Computed values

Zn$_2$Si$_2$P$_3$As (#5), Ge-on-As substitution, substituted fraction x = 1/4 by r²SCAN → net spin moment of the cell 0.996 μB, largest spin moment on one atom 0.248 μB
BaCaCuBiO$_5$ (#99), La-on-Ca substitution, substituted fraction x = 1/4 by HSE06 → net spin moment of the cell 1 μB, largest spin moment on one atom 0.743 μB
AgZn$_3$InS$_5$ (#1), Sb-on-S substitution (site 2 of 10), substituted fraction x = 1/20 by LDA → net spin moment of the cell 0.992 μB, largest spin moment on one atom 0.452 μB
Sc6IrO12 (R-3), neutral Ir-on-Sc antisite, 38-atom cell by r²SCAN → net spin moment of the cell 6 μB, largest spin moment on one atom 1.058 μB
TiMo$_2$Se$_2$Te$_4$ (#156), Br-on-Te substitution (site 2 of 4), substituted fraction x = 1/16 by r2SCAN+rVV10 → net spin moment of the cell 1 μB, largest spin moment on one atom 0.171 μB
GdInO3 (P63cm), N substituting for O (site 4 of 4), 1 in 18 by PBEsol (remark: doubtful) → net spin moment of the cell 43 μB
H4CuBO4Cl (P4/n), neutral B vacancy, 44-atom cell by r2SCAN+D3(BJ) → net spin moment of the cell 3 μB, largest spin moment on one atom 0.801 μB
Ba$_3$Gd$_4$O$_9$ (#146), neutral missing Gd atom (site 1 of 4), 32 atoms per supercell by r²SCAN → net spin moment of the cell 46 μB, largest spin moment on one atom 6.905 μB
BaMnP$_2$S$_8$ (#147), Si-on-P substitution, substituted fraction x = 1/6 by SOGGA (remark: doubtful: the moment doesn't fit the electron count, so bands are partly filled on this k-mesh) → net spin moment of the cell 8.288 μB, largest spin moment on one atom 2.798 μB
monoclinic InVO$_4$ (#12), Cd-on-In substitution (site 1 of 2), substituted fraction x = 1/4 by PBEsol+SOC → net spin moment of the cell 0.999 μB, largest spin moment on one atom 0.332 μB, largest orbital moment on one atom, in size 0.002 μB
Rb$_2$CrH$_5$ (#123), Cd-on-Cr substitution, substituted fraction x = 1/4 by r2SCAN+rVV10 (remark: not the ground state) → net spin moment of the cell 10 μB, largest spin moment on one atom 2.373 μB
Cs$_2$CaI$_4$ (#139), Se-on-I substitution (2-fold site), substituted fraction x = 1/20 by PBEsol → net spin moment of the cell 1 μB, largest spin moment on one atom 0.631 μB